First-principles data

Formula  Symmetry  Case  Functional  Remark  Result
AlZnNi  P4_2/mmc, no. 131  -  AM05  -  ΔHf -0.28 eV atom⁻¹
Ge7S2Se2Te3  C2/m  -  r2SCAN  -  lowest ω_opt(Γ) (< 0 if imaginary) -141.8 cm⁻¹
W3MnB8  Fmmm, no. 69  -  r²SCAN+rVV10  not the ground state  net magnetic moment μ 0.35 μB/atom
Al2Ga2N3P  P3m1, no. 156  +2.4% uniaxial strain parallel to [1-100]  MGGAC  -  electronic DOS in a window of about ±0.2 eV centered on the Fermi energy 0.027 states/eV per atom